Crystal, System, Method, Remark, Result
reaction C2H5I(g) + e⁻ → CH3CHI(g) + H⁻(g), parent molecule: iodoethane, ωB97M-V//ωB97X-D3(BJ), not checked against measurements, thermochemical threshold energy at 0 K 3.41 eV
HCHO adsorbed on Hf/N-terminated HfN(100), -, detailed balance with unit sticking on rev-vdW-DF2, this method missed its lab check on binding energies; the program warned about an electronic state, log10 of the desorption rate constant in s⁻¹ (200 °C) -7.6; log10 of the desorption rate constant in s⁻¹ (300 °C) -3.3; log10 of the desorption rate constant in s⁻¹ (400 °C) -0.4
gas-phase reaction HfCl4 + B(OH)(OSiH3)2 → Hf(OB(OSiH3)2)Cl3 + HCl, second reactant: a molecular model of boron's hydroxyl; surface modeled: silica, ωB97M-V//ωB97X-D3(BJ), "not checked against measurements; the saddle lies below the separated products; another of the model's groups binds in the highest saddle, which may lie too low", "activation enthalpy at 298 K (from separated reactants, singlet path) -3.8 kJ/mol"
"V_O defect in a stack of a-SiO2 sandwiched between TiN(001) electrodes, with added O at an areal density of 1.7 nm⁻²", "in amorphous SiO2, 8.3 Å from the outermost electrode layer at interface 2, site with 2 Si nearest neighbours, areal density 8.6×10¹³ cm⁻²", r²SCAN, one site in one model, "charge state at the electrode's Fermi level 0.00 e; number of Bader electrons that the electrode gains from the defect 0.00; shortest distance across the vacancy, Si-Si 2.79 Å"
polar Pca2₁ phase of ZrO2 with 18.8 cat.% Tm and compensating vacancies on 4.69% of O sites, "σ = 0, Zr26Tm6O61 SQS (one configuration), monodomain, direction 1 = longest axis, direction 3 = +P defined from the fluorite structure", r2SCAN+rVV10, not checked against measurements; the polar phase is strongly distorted; functionals disagree widely, "piezoelectric constant d33 0.1 pm/V; piezoelectric constant d33,f of a clamped film (along c) -0.20 pm/V"
elemental silicon, "complex of a substitutional Ge atom and a C interstitial defect, charge -1, Cs symmetry, atom: the defect's C, with 3 Si as neighbours", r²SCAN, -, "single-atom (Einstein) wavenumber (stiffest axis, with all other atoms held) 910 cm-1; single-atom (Einstein) wavenumber (middle axis, with all other atoms held) 757 cm-1; single-atom (Einstein) wavenumber (softest axis, with all other atoms held) 210 cm-1"
bare (-111) surface of monoclinic ZrO2, "S atom (in SH; bonded to H, and to Zr of the surface) of reacted H2S (split into SH (on Zr) and H (on O)), adsorption density 0.75 nm⁻²", r2SCAN on r2SCAN+rVV10 geometries, other products may be lower, "Bader charge of S (ground state) -0.58 e; Bader charge of S (with the core hole, counting its charge) -0.34 e; adsorbate's gain of Bader electrons with the core hole (which overstates the charge transfer) 0.31"
amorphous-phase Si2N2O, "reaction Si-N + H2O → Si-OH + H-N of one molecule with one Si-N bond, N bound to 3 Si is displaced from Si with 1 O and 3 N ligands, at a single representative 1.75 Å bond forming Si–N–Si angles of 87° and 134°", rev-vdW-DF2 on r2SCAN+rVV10 geometries, "barely checked against measurements; a learned potential made the glass; other bonds change too; probably about 0.2 eV too low, to judge by coupled cluster on molecules; includes the molecule's move from another atom, where it may react more easily; the attacked bond doesn't fully break", activation barrier (from the molecule's lowest state beside the bond) 2.18 eV
C at the coincidence interface of Mo(110) with bcc Ta(110), "one solute atom per 0.63 nm², matched at 9:8 surface cells, rotated by 19.5°, Ta strained by 1.1% and 1.1%", r²SCAN, "not checked against measurements; an idealized interface, with no sites tried inside the Ta; an atom of the conductor has entered the other material", segregation energy from an interstitial site in bulk Mo (negative if bound) (most stable site) -1.41 eV
aqueous-phase conversion of [PtCl3(OH)(H2O)2] to [PtCl4(H2O)2] with uptake of Cl⁻ and H⁺ and release of H2O, -, PBE0-D3(BJ)/SMD//B3LYP-D4 with no outer waters and a literature proton hydration energy, "not checked against measurements, and ωB97M-V/SMD's mean absolute error on binding constants is 8.1 log units", log10 of the equilibrium constant at 25 °C 12.5
"SF6/NiAl(110), clean surface", "coverage 1.08 per nm², reacted: split into SF3 (on Ni) and 3 × F (on Al), 3 S-F bonds opened", rev-vdW-DF2, the same calculation in r2SCAN+rVV10 missed its lab check; other products may be lower, reactive adsorption energy from the gas (negative if exothermic) -4.49 eV
clean molybdenum (110) surface, "Si(NCO)4 adsorbed, cell footprint 1.12 nm², gas pressure set to 10 Pa", transition-state theory on optB88-vdW//r2SCAN+rVV10, not checked against measurements, "log10 of the equilibrium fractional coverage by the intact molecule, ignoring reactions (250 °C) 0.0"
(001)-oriented tetragonal SrTiO3 with a clean TiO2-terminated surface, "etch step *Ti + *OH + HCl(g) → *Ti-Cl + H2O(g) (HCl turning OH into H2O, with its Cl going to Ti; once the site has reacted with 1 HCl), periodic surface cell, 1.21 nm² in area", r2SCAN+rVV10, not checked against measurements; a barrierless path may exist; the barrier may be largely the molecule's release from another site, activation barrier (from the adsorbed state) 0.41 eV; transition-state energy (relative to the separated reactants) -0.51 eV; reverse barrier (from the adsorbed products) 0.49 eV
"interfacial B in the Rh(111)/Ta-TaN(0001) coincidence interface (Ta-terminated TaN, WC structure type)", "one solute per 1.00 nm² of interface, lattice-matched at 16:13 surface cells with a 13.9° twist, mismatch strain of 1.5% and 1.5% taken up by TaN", RPBE, "the same calculation in r2SCAN missed its lab check; an idealized interface, with no sites tried inside the TaN; the conductor would break within itself first", Rice-Wang change in the work of separation per solute atom (negative if embrittling) (solute on the Rh fracture surface) 0.02 eV
cubic diamond (carbon), "substitutional Sb atom, 1×10²⁰ cm⁻³ of defects in the +1 charge state, neglecting phonon-carrier scattering", HSE06 (partly with r2SCAN force constants) + T-matrix and Boltzmann transport, "the same calculation in r2SCAN missed its lab check on dopants that give free carriers; from a small supercell, whose images affect the defect strongly", reduction of the lattice thermal conductivity at 300 K 81 %; added thermal resistivity at 300 K 1.6 m K/kW
Si36N22C28H54 model of a-SiCN:H at 39 at% H, "one NO molecule, static, min.-energy site, 1 cell, d(center–nearest atom) = 2.31 Å in pristine glass, min. contact d(N···H) = 2.27 Å", r2SCAN+rVV10, the glass is a bond-switching model; the search can miss sites where the gas takes an electron or reacts, Bader charge of the molecule -0.07 e; share of the free molecule's spin that stays on it 0.97; bond length in the molecule 1.171 Å; largest displacement of an atom of the glass 0.13 Å; strain energy of the glass 0.02 eV
C-type yttrium(III) oxide, Ar interstitial defect, HSE, the guest may have taken a host atom's site; this charge state isn't settled, "distance from the Ar atom to its nearest neighbour, Y (charge +2) 2.62 Å"
3 H added to a Ga vacancy near the interface of a-Al2O3 deposited on a-InGaZnO4, "z = 0.4 Å into amorphous InGaZnO4, with z = 0 at interface 1", HISS, one site in one model; a metastable level in HSE06; the same calculation in HSE06 missed its lab check, transition level above valence band of amorphous InGaZnO4 (+2/+1) 2.06 eV; transition level above valence band of amorphous InGaZnO4 (+1/0) 0.90 eV
amorphous indium gallium zinc oxide with an atomic ratio of In:Ga:Zn = 1:1:2, hydroxyl's H at interstitial H (charge +1), HSE06 on r2SCAN geometries, "such values missed their lab check, which had only other elements; a learned potential made the glass; some sites include a lasting rearrangement of the glass", size of the quadrupole coupling C_Q of ²H (mean over 23 sites) 0.246 MHz; size of the quadrupole coupling C_Q of ²H (lowest of 23 sites) 0.155 MHz; size of the quadrupole coupling C_Q of ²H (highest of 23 sites) 0.309 MHz; scatter (1σ) of the size of the quadrupole coupling C_Q of ²H (over 23 sites) 0.046 MHz; size of the quadrupole coupling C_Q of ²H (mean over the 4 sites where its O is bonded to 1 Ga and 1 Zn) 0.244 MHz; size of the quadrupole coupling C_Q of ²H (mean over the 5 sites where its O is bonded to 2 In and 1 Zn) 0.247 MHz
"a-InGaZnO4 (low density, 4.75 g/cc)", "O atom (bonded to 2 Ga and 1 Zn; 2.64 Å from the defect) at an O vacancy (charge +2; the missing O was bonded to 1 In, 1 Ga and 1 Zn; nearest metals Zn at 1.9 Å, In at 2.2 Å, Ga at 2.5 Å, Ga at 3.2 Å and Ga at 3.3 Å)", LAK on r2SCAN geometries, such values missed their lab check; a learned potential made the glass, quadrupole coupling C_Q of ¹⁷O 5.04 MHz
aqueous complexation reaction [Ru(H2O)6]2+ + NH2OH = [Ru(NH2OH)(H2O)5]2+ + H2O, "ligand, in any protonation state: hydroxylamine", PBE0-D3(BJ)/SMD//B3LYP-D4 with 12 explicit outer waters, the same calculation in ωB97M-V/SMD missed its lab check; the method's mean absolute error on like measurements is 2.2 log units; a structure keeps a stray imaginary mode, log10 of the binding constant at 25 °C 10.9
amorphous Al2O3 with 7.2 F per nm², "Ga atom (in C2H6Ga; bonded to 2 C, and to F of the surface) of reacted GaMe3 (split into C2H6Ga (on F) and CH3 (on Al)), coverage 0.90 per nm²", HSE06 ΔSCF on r2SCAN+rVV10 geometries, "not checked against measurements; one small patch, and a learned potential made the glass; the surface is metastable, as it has a lower form; other products may be lower", core-level Ga 2p3/2 binding-energy shift (relative to Ga bonded to 3 C in gaseous GaMe3) 2.47 eV
gaseous AsOCl, name: chlorooxoarsenic, PBE0-D3(BJ)//ωB97X-D3(BJ), not checked against measurements, vertical ionization energy 10.86 eV; adiabatic ionization energy 10.60 eV; vertical electron affinity 1.49 eV; adiabatic electron affinity 1.78 eV; anion vertical detachment energy 2.00 eV
short-circuited MoN(0001)/GaN(0001)/MoN(0001) capacitor with a wurtzite film and N-terminated electrodes, "8 cation layers thick, NiAs-type MoN strained to match the film, abrupt interfaces, single domain", PBEsol in Quantum ESPRESSO on r2SCAN+rVV10 geometries, "not checked against measurements; an electrode reconstructed; carriers spilled into the film in r2SCAN+rVV10, so barriers and fields reflect a pinned band edge, not the interface", out-of-plane electric field in the film (negative if it opposes the polarization) 11.7 MV/cm
C on Te's site in free-standing monolayer GaTe, -, rev-vdW-DF2, -, most stable charge with Fermi level in mid gap 0.00 e
gas-phase reaction Zn(NMe2)(OH) → Zn(OH) + NMe2, -, r2SCAN-D4//PBE0-D3(BJ), not checked against measurements, bond dissociation enthalpy at 298 K 259.0 kJ/mol
amorphous indium-zinc oxide (1:1 In:Zn), "O atom (bonded to 2 In and 1 Zn; 2.81 Å from the defect) at interstitial H (charge -1; as H on metal; nearest metals Zn at 1.7 Å, In at 1.9 Å, Zn at 2.5 Å, Zn at 3.2 Å and In at 3.3 Å)", r²SCAN, "not checked against measurements; a learned potential made the glass; usually not the lowest form at this charge; without the cell's charged background, about 0.2 eV higher per unit of positive charge; with the core hole its sign may differ", initial-state O 1s binding-energy shift (relative to its element's mean in the defect-free film) -0.36 eV; initial-state O 1s binding-energy shift (relative to the same atom without the defect) -0.01 eV
amorphous In-Ga-Zn oxide (In:Ga:Zn = 2:1:2), "Ga atom (neighbours O at 1.85, 1.87, 1.94, 1.98 and 1.98 Å; nearest metal Ga at 2.81 Å; 2.54 Å from the defect) at interstitial H (charge +1; as a hydroxyl; nearest metals Ga at 2.3 Å, Ga at 2.5 Å, Zn at 2.7 Å, Ga at 3.3 Å and In at 3.3 Å)", r²SCAN, such values missed their lab check; a learned potential made the glass; includes a lasting rearrangement of the glass, quadrupole coupling C_Q of ⁷¹Ga -9.5 MHz; field-gradient asymmetry η 0.74
gaseous RuBr2, name: ruthenium dibromide, ωB97M-V//ωB97X-D3(BJ), not checked against measurements; a ground state's spin is unsure, adiabatic ionization energy 9.41 eV
isolated slab with 2 metal-atom layers built from bulk P21/c Hf0.5Zr0.5O2 in the (001) orientation, "layer-by-layer Hf/Zr alternation, 2 O per surface exchanged for F (2 F per O) in a 27 Å² cell", r2SCAN+rVV10, not checked against measurements, "surface energy (mean of both faces, relative to the crystal and free HF and H2O at 0 K) -0.99 J/m2; energy relative to the bulk monoclinic (P21/c) phase and free HF and H2O at 0 K -818.5 meV per cation; energy of the crystal that it was cut from relative to the bulk monoclinic (P21/c) phase 0.4 meV per cation; energy change from the bare film (per O replaced by 2 F, taking up HF and giving off H2O, negative if favorable) -2.580 eV; magnitude of the difference between its faces' vacuum levels 0.11 eV; change in ionisation energy from the bare film (from the bulk band edge, mean of both faces) 2.42 eV"
third transition state for Si–N bond breaking in silicon nitride wet etching by aqueous H3PO4 (cluster model Si(NH2)3-NHSi(OH)3), "3 further explicit waters, etchant at 1 mol/L, associative path; at this point: H transfer", ωB97M-V/SMD//B3LYP-D4, -, Si-N Wiberg bond order (bond to the leaving group) 0.44; intrinsic atomic orbital charge on the central Si 1.75 e; intrinsic atomic orbital charge on the leaving N -0.96 e
"La- and Ta-codoped o-Hf0.5Zr0.5O2 (Pca2₁), La at 6.25% and Ta at 6.25% of the cation sublattice", "(001) film, 0% epitaxial strain, one Hf14Zr14La2Ta2O64 SQS supercell", r2SCAN+rVV10, -, effective coordination number of La 6.8; mean bond length of La 2.372 Å; effective coordination number of Hf 6.7; mean bond length of Hf 2.134 Å; effective coordination number of Zr 6.7; mean bond length of Zr 2.148 Å